First-principles data

Within ωB97X-D3(BJ), gaseous BH3⁺ (doublet, cation of: borane) is found to have a minimum center–ligand bond length r(B–H) of 1.174 Å, a longest B–H distance from the central atom to a ligand of 1.278 Å, a smallest hydrogen–boron–hydrogen angle of 70 degrees and a max. bond angle H-B-H of 145 degrees.
gaseous BH2OCH(CH2N(CH3)2)(CH3) was studied in PBE0-D3(BJ), where its shortest B-H bond length equals 1.210 Å, its longest B–H bond distance equals 1.23 Å, its B-O interatomic distance equals 1.45 Å, its C-O interatomic distance equals 1.40 Å, its shortest C-H bond length equals 1.090 Å and its longest C–H bond distance equals 1.10 Å.